Calculated properties

1. PdTe₂ (space group #164), substitutional Ru on the Pd site, 1 out of 9: hybrid DFT (HSE06) density of states within about 0.4 eV of the Fermi energy 0.329 states/eV per atom
2. LaCu₂P₂(100) surface (space group #129), thickness t = 8.4 Å: r2SCAN+SOC electron work function 3.94 eV
3. Ag₂PbSnCl₆ (space group #146), substitutional Zn on the Ag site (site 2 of 2), x_Zn = 12.5%: DFT (PBEsol) unit-cell edge length a 7.049 Å, length of lattice vector c 18.61 Å, mean dopant–neighbour distance over the 6 closest atoms 2.573 Å, per-atom volume change ΔV/V0 0.034 %
4. Zr₆CoSn₂ (space group #189), substitutional Na on the Zr site (13-fold site), 1 out of 18: hybrid DFT (HSE06) (remark: doubtful: it includes the strain energy of another functional's geometry) substitution energy E_sub 1.98 eV
5. CaCu₄Zn₄(100) surface (space group #87), thickness t = 8.2 Å: rMS-RPBEl (remark: doubtful: the cells may differ in a second way, such as a distortion that only some of them made, so their differences needn't come from the stated change) electron work function 3.58 eV
6. In₃Cu₂Co₂Sb₃ (space group #156): DFT-LDA calculated band gap 0.00 eV
7. BaCaSb(001) surface (space group #129), thickness t = 17.6 Å: optB86b-vdW electron work function 2.48 eV
8. ScPtGa (space group #62), substitutional Ti on the Sc site, 1 out of 8: DFT (r2SCAN) substitution energy E_sub 0.99 eV